First-principles data

rev-vdW-DF2 run on 5L-MoS2 in the AbA-BcB-AbA-BcB-AbA configuration, sites lettered from the bottom, anions in capitals (remark: not checked against measurements) finished: perpendicular separation of neighbouring atomic planes across the gap between layers 1 and 2 from the bottom = 3.018 Å, perpendicular separation of neighbouring atomic planes across the gap between layers 2 and 3 from the bottom = 3.018 Å, perpendicular separation of neighbouring atomic planes across the gap between layers 3 and 4 from the bottom = 3.018 Å, perpendicular separation of neighbouring atomic planes across the gap between layers 4 and 5 from the bottom = 3.018 Å
r²SCAN+rVV10 run on a stack of WS2, MoS2 and WS2 (bottom to top) in AbA BcB AbA stacking, sites lettered from the bottom, anions in capitals, strained to a common lattice (remark: not checked against measurements) finished: perpendicular separation of neighbouring atomic planes across the gap between layers 1 and 2 from the bottom = 3.117 Å, perpendicular separation of neighbouring atomic planes across the gap between layers 2 and 3 from the bottom = 3.117 Å
optB86b-vdW run on 5-layer stack of BN in Ab Bc Ab Ba Ab stacking, sites lettered from the bottom, anions in capitals (remark: not checked against measurements) finished: perpendicular separation of neighbouring atomic planes across the gap between layers 1 and 2 from the bottom = 3.258 Å, perpendicular separation of neighbouring atomic planes across the gap between layers 2 and 3 from the bottom = 3.246 Å, perpendicular separation of neighbouring atomic planes across the gap between layers 3 and 4 from the bottom = 3.259 Å, perpendicular separation of neighbouring atomic planes across the gap between layers 4 and 5 from the bottom = 3.270 Å
optB86b-vdW run on a 5-layer stack of WSe2 in AbA BcB CaC BcB CaC stacking, sites lettered from the bottom, anions in capitals (remark: not checked against measurements) finished: perpendicular separation of neighbouring atomic planes across the gap between layers 1 and 2 from the bottom = 3.196 Å, perpendicular separation of neighbouring atomic planes across the gap between layers 2 and 3 from the bottom = 3.196 Å, perpendicular separation of neighbouring atomic planes across the gap between layers 3 and 4 from the bottom = 3.198 Å, perpendicular separation of neighbouring atomic planes across the gap between layers 4 and 5 from the bottom = 3.199 Å
rev-vdW-DF2 run on a 5-layer stack of WS2 in AbA BaB AcA BaB AbA stacking, sites lettered from the bottom, anions in capitals (remark: not checked against measurements) finished: perpendicular separation of neighbouring atomic planes across the gap between layers 1 and 2 from the bottom = 3.056 Å, perpendicular separation of neighbouring atomic planes across the gap between layers 2 and 3 from the bottom = 3.050 Å, perpendicular separation of neighbouring atomic planes across the gap between layers 3 and 4 from the bottom = 3.050 Å, perpendicular separation of neighbouring atomic planes across the gap between layers 4 and 5 from the bottom = 3.056 Å